Computed values

With rev-vdW-DF2, we obtain for SrRh2Sn2 (Fmmm, No. 69) a volume of 23.5 Å^3/atom.

With HSE06, we obtain for BaCaPF (P4/nmm, No. 129) a theoretical band gap Eg of 2.34 eV.